Calculated properties

Suzuki-type Na6CdCl8 by PBE+D3(BJ) -> calculated VBM–CBM gap 4.13 eV
AlBP2, two-dimensional structure by SCAN -> calculated VBM–CBM gap 1.93 eV
hafnium orthosilicate (HfSiO4) (Cmmm), (010) slab, slab thickness = 6.5 Å by revPBE -> calculated VBM–CBM gap 2.12 eV; vs measured: bulk HfSiO4 (amorphous): band gap 6.0 eV
HgCdSeTe (Pmm2) by DFT (r2SCAN) -> calculated VBM–CBM gap 0.00 eV